Simulation summary

[HSE] orthorhombic SnAg2Te3 (Cmc21): theoretical minimum direct band gap = 0.585 eV
[HSE] red lead (Pb3O4), uniaxial [110] strain of -1.2%: theoretical minimum direct band gap = 2.128 eV